First-principles data

[ωB97M-V/C-PCM//B3LYP-D4] the aqueous cleavage of the Si-N bond of Si(SiH3)3-NHSiH3 (a cluster model of silicon-rich nitride) by HF2⁻, 3 further explicit waters, etchant at 1 mol/L, associative path (remark: this method missed its lab check; no saddle was found, so a constrained structure stands in for it): G(TS2) − G(separated reactants) for the Si–N bond-breaking step at 25 °C = 24.2 kJ mol⁻¹
[LC-ωPBE-D3(BJ)/SMD//B3LYP-D4] O-O-bond-conserving cleavage of the Si-N bond of Si(OH)F2-NHSiH3 by anionic HO2⁻ in water (cluster model of silicon nitride), 3 extra explicit H2O, [etchant] = 1 M, associative pathway (remark: this method missed its lab check; in ωB97M-V/SMD it lies below a neighboring minimum, so is no barrier from that side): free energy of the hydrogen-transfer transition state TS2 with respect to the isolated reactants at 25 °C = -4.8 kJ mol⁻¹, G(TS4) − G(separated reactants) for Si-N cleavage at 25 °C = 5.6 kJ mol⁻¹
[LC-ωPBE-D3(BJ)/SMD//B3LYP-D4] aqueous cleavage of the Si-Ge bond of Si(OH)2-Ge on an edge of a ten-atom cage cut from silicon and capped with H, as on a (100) face, with Si elsewhere (a cluster model of SiGe) by HF, 3 extra explicit H2O, [etchant] = 1 M, associative pathway (remark: this method missed its lab check; in ωB97M-V/SMD it lies below a neighboring minimum, so is no barrier from that side): G(TS2) − G(separated reactants) for the Si–Ge bond-breaking step at 25 °C = 56.2 kJ mol⁻¹
[LC-ωPBE-D3(BJ)/SMD//B3LYP-D4] aqueous reaction in which H3PO4 breaks the Sn-O bond of the Sn(CH3)(OH)2-OSn(OH)2CH3 cluster (a model for a tin-oxo metal oxide resist), explicit solvation by 3 further H2O, 1 mol dm⁻³ etchant, mechanism in which the metal first coordinates the new ligand (remark: this method missed its lab check; no saddle was found, so a constrained structure stands in for it; includes the metal's uptake of water; the metal may hold too few waters; forms with a further bridge, which can be much lower, were left out): G(TS2) − G(separated reactants) for the Sn–O bond-breaking step at 25 °C = -28.1 kJ mol⁻¹
[ωB97M-V/SMD//B3LYP-D4] aqueous Si(OH)3-OSi(OH)3 + H3PO4 reaction (Si–O cleavage, SiO2 cluster model), no further explicit solvent waters, etchant at 1 M, associative pathway (remark: this method missed its lab check; the vibrations don't confirm a saddle): G(TS2) − G(separated reactants) for the Si–O bond-breaking step at 25 °C = 68.4 kJ mol⁻¹
[ωB97M-V/SMD//B3LYP-D4] the aqueous cleavage of the Al-Sb bond of Al(OH)2(H2O)-SbH2 (a cluster model of AlSb) by H3PO4, 3 further explicit waters, etchant at 1 mol/L, a path on which the metal first binds the new group (remark: this method missed its lab check; includes the metal's uptake of water; the metal may hold too few waters): G(TS2) − G(separated reactants) for the Al–Sb bond-breaking step at 25 °C = -17.9 kJ mol⁻¹, Gibbs energy of the second intermediate relative to the separated reactants (with the bond broken and a new group other than water on the metal, 25 °C) = -51.8 kJ/mol, free energy of the H-transfer transition state TS3 relative to the isolated reactants at 25 °C = -46.3 kJ mol⁻¹
[ωB97M-V/C-PCM//B3LYP-D4] water-induced Si–O bond rupture in a low-κ organosilicate modeled as a Si(CH3)2F-OSiH3 cluster in aqueous solution, +3 explicit H2O, pure H2O, associative (remark: this method missed its lab check; in ωB97M-V/SMD it lies below a neighboring minimum, so is no barrier from that side): free energy of the hydrogen-transfer transition state TS2 with respect to the isolated reactants at 25 °C = 98.4 kJ mol⁻¹, TS3 free energy vs. free reactants (H transfer with Si-O bond rupture, 25 °C) = 97.2 kJ mol⁻¹
[r2SCAN-D4/SMD//B3LYP-D4] aqueous cleavage of the Ti-N bond of Ti(OH)3-NHTi(OH)3 (a cluster model of the oxidised surface of a nitride of Ti) by acetic acid, explicit solvation by 3 further H2O, 1 mol dm⁻³ etchant, mechanism in which the metal first coordinates the new ligand (remark: this method missed its lab check; no saddle was found, so a constrained structure stands in for it; includes the metal's uptake of water; the metal may hold too few waters; forms with a further bridge, which can be much lower, were left out): G(TS2) − G(separated reactants) for the Ti–N bond-breaking step at 25 °C = -34.3 kJ mol⁻¹
[ωB97M-V/SMD//B3LYP-D4] aqueous cleavage of the Si-O bond of Si-OH at a corner of the cube Si8O12, whose other corners bear H (a cluster model of SiO2) by H3PO4, 3 extra explicit H2O, [etchant] = 1 M, associative pathway (remark: this method missed its lab check; a structure keeps a stray imaginary mode; the vibrations don't confirm a saddle): ΔG‡ of TS2 (3 H transfers) measured from the separated reactants at 25 °C = 79.7 kJ mol⁻¹
[ωB97M-V/C-PCM//B3LYP-D4] aqueous-phase Si-N cleavage by HF + AcOH in Si(NH2)2(OH)-NHSiH3 (SiN cluster model), associative mechanism, 3 additional explicit waters, preformed etchant complex at 1 mol/L (remark: this method missed its lab check; in ωB97M-V/SMD it lies below a neighboring minimum, so is no barrier from that side): free energy of the hydrogen-transfer transition state TS2 with respect to the isolated reactants at 25 °C = -45.1 kJ mol⁻¹, Gibbs free energy of the fourth transition state (H transfer) relative to the separated reactants at 25 °C = -58.3 kJ mol⁻¹
[r2SCAN-D4/SMD//B3LYP-D4] Si-C bond rupture in the Si(OH)3-C2H5 model cluster by acid hydrolysis with H3O⁺(aq), representing a pristine or plasma-processed low-k film, microsolvated by 3 additional H2O, c(etchant) = 1 mol/L, dissociative path (remark: this method missed its lab check; no saddle was found, so a constrained structure stands in for it; probably too high, as the hydronium must stay beside the bond): free energy of the second transition state (formation of the Si–O bond) relative to the isolated reactants at 25 °C = 132.6 kJ mol⁻¹
[ωB97M-V/C-PCM//B3LYP-D4] aqueous cleavage of the Si-Si bond of SiH(OH)-SiH2 in the ring SiH(OH)(SiH2)5 (a cluster model of amorphous silicon) by F⁻, 3 extra explicit H2O, [etchant] = 1 M, associative pathway (remark: this method missed its lab check; no saddle was found, so a constrained structure stands in for it): relative Gibbs energy of TS2 (Si-Si cleavage, 25 °C, separated reactants = 0) = 35.7 kJ mol⁻¹
[r2SCAN-D4/SMD//B3LYP-D4] the aqueous cleavage of the Si-O bond of Si(OH)F2-OSi(OH)3 (a cluster model of SiO2) by HF with H3PO4, 3 further explicit waters, etchant at 1 mol/L, its parts already together, associative path (remark: this method missed its lab check; in ωB97M-V/SMD it lies below a neighboring minimum, so is no barrier from that side): free energy of the hydrogen-transfer transition state TS2 with respect to the isolated reactants at 25 °C = 21.7 kJ mol⁻¹
[r2SCAN-D4/SMD//B3LYP-D4] neutral Ga–Sb bond hydrolysis in GaCl2(H2O)–SbH2 (GaSb cluster model) in water, 3 extra explicit H2O, pure water, hydrolysis reaction (remark: this method missed its lab check; no saddle was found, so a constrained structure stands in for it; includes the metal's uptake of water; the metal may hold too few waters): G(TS2) − G(separated reactants) for the Ga–Sb bond-breaking step at 25 °C = 58.5 kJ mol⁻¹
[ωB97M-V/C-PCM//B3LYP-D4] H3O⁺-assisted hydrolysis of In(OH)2(H2O)–PH2 (a cluster mimicking InP) at the In–P bond in water, no added explicit water, 1 mol L⁻¹ etchant, hydrolytic cleavage path (remark: this method missed its lab check; in ωB97M-V/SMD it lies below a neighboring minimum, so is no barrier from that side; includes the metal's uptake of water; the metal may hold too few waters; with so few waters the separated reactants lie too high, so the etchant seems too reactive): G(TS2) − G(separated reactants) for the In–P bond-breaking step at 25 °C = -34.8 kJ mol⁻¹
[r2SCAN-D4/SMD//B3LYP-D4] aqueous cleavage of the In-O bond of In(OH)2(H2O)-OSn(OH)3 (a cluster model of an oxide of In, Ga, Zn or Sn, such as IGZO or ITO) by oxalic acid, explicit solvation by 3 further H2O, 1 mol dm⁻³ etchant, mechanism in which the metal first coordinates the new ligand (remark: this method missed its lab check; no saddle was found, so a constrained structure stands in for it; includes the metal's uptake of water; the metal may hold too few waters; forms with a further bridge, which can be much lower, were left out): free energy of the second transition state (formation of the In–O bond) relative to the isolated reactants at 25 °C = -100.2 kJ mol⁻¹
[ωB97M-V/SMD//B3LYP-D4] the aqueous cleavage of the Si-Br bond of Si(SiH3)3-Br (a cluster model of silicon after a halogen's etch) by HF, 6 further explicit waters, etchant at 1 mol/L, associative path (remark: this method missed its lab check; in ωB97M-V/SMD it lies below a neighboring minimum, so is no barrier from that side): ΔG‡ of TS2 (2 H transfers) measured from the separated reactants at 25 °C = -9.8 kJ mol⁻¹
[ωB97M-V/SMD//B3LYP-D4] Ge–O bond-breaking reaction in aqueous OH⁻ etching of SiGe oxide, modeled by the Ge(OH)3-OSiH3 cluster, 6 extra explicit H2O, [etchant] = 1 M, associative pathway (remark: this method missed its lab check; in ωB97M-V/SMD it lies below a neighboring minimum, so is no barrier from that side): free energy of the hydrogen-transfer transition state TS2 with respect to the isolated reactants at 25 °C = 4.4 kJ mol⁻¹
[r2SCAN-D4/SMD//B3LYP-D4] the aqueous cleavage of the Ge-O bond of GeH(SiH3)2-OH (a cluster model of SiGe) by HF with H3O⁺, 3 further explicit waters, etchant at 1 mol/L, its parts already together, associative path (remark: this method missed its lab check; no saddle was found, so a constrained structure stands in for it): G(TS2) − G(separated reactants) for the Ge–O bond-breaking step at 25 °C = 19.4 kJ mol⁻¹
[ωB97M-V/SMD//B3LYP-D4] Si(OSiH3)(SiH3)2-H + H2O2 + NH3 reaction in water oxidizing the Si-H bond (cluster model of silicon's native oxide), 3 extra explicit H2O, preassociated etchant at 1 mol/L, multistep oxidation (remark: this method missed its lab check; probably too high, as this functional overestimates saddles with a long O-O bond): TS2 free energy relative to the sum of the isolated reactants (H-O forms as Si-H and O-O break with H transfer, T = 25 °C) = 82.5 kJ mol⁻¹
[ωB97M-V/SMD//B3LYP-D4] the aqueous cleavage of the Si-O bond of SiF3-OAl(OH)2(H2O) (a cluster model of a silicate of Al) by HF2⁻, 3 further explicit waters, etchant at 1 mol/L, associative path (remark: this method missed its lab check; in ωB97M-V/SMD it lies below a neighboring minimum, so is no barrier from that side; includes the metal's uptake of water; the metal may hold too few waters; forms with a further bridge, which can be much lower, were left out): ΔG‡ of TS2 (2 H transfers) measured from the separated reactants at 25 °C = -26.2 kJ mol⁻¹
[ωB97M-V/SMD//B3LYP-D4] aqueous-phase reaction of H2O2 with the hafnium silicate model cluster HfF3–OSi(OH)3 that breaks the Hf–O bond but preserves the O–O bond, explicit solvation by 3 further H2O, 1 mol dm⁻³ etchant, mechanism in which the metal first coordinates the new ligand (remark: this method missed its lab check; includes the metal's uptake of water; the metal may hold too few waters; forms with a further bridge, which can be much lower, were left out): ΔG‡ of TS2 (2 H transfers) measured from the separated reactants at 25 °C = -43.9 kJ mol⁻¹, free energy of the third transition state (Hf-O bond breaking) with respect to the isolated reactants at 25 °C = -43.0 kJ mol⁻¹
[ωB97M-V/C-PCM//B3LYP-D4] aqueous Ge(OH)3-OGe(OH)3 + HF reaction (Ge–O cleavage, GeO2 cluster model), 2 extra explicit H2O, [etchant] = 1 M, associative pathway (remark: this method missed its lab check; in ωB97M-V/SMD it lies below a neighboring minimum, so is no barrier from that side): free energy of the hydrogen-transfer transition state TS2 with respect to the isolated reactants at 25 °C = 19.5 kJ mol⁻¹
[LC-ωPBE-D3(BJ)/SMD//B3LYP-D4] neutral Si–O bond hydrolysis in Si(OH)2F–OSiH3 (SiO2 cluster model) in water, +2 explicit H2O, pure H2O, associative (remark: this method missed its lab check; in ωB97M-V/SMD it lies below a neighboring minimum, so is no barrier from that side): free energy of the hydrogen-transfer transition state TS2 with respect to the isolated reactants at 25 °C = 56.5 kJ mol⁻¹, free energy of the H-transfer transition state TS3 relative to the isolated reactants at 25 °C = 55.2 kJ mol⁻¹